Simulation summary

According to DFT-PBEsol, Ba₂TiSnO₆ (P4/mmm, #123) (uniaxial strain ε = +1% along [001]) (remark: doubtful) has a harmonic mean of the directional hole effective masses of 1.106 m₀.
According to DFT-r2SCAN, ZnGa₂ (P4/mmm, #123) (remark: doubtful: it includes the strain energy of another functional's geometry) has a formation enthalpy of 0.08 eV per atom.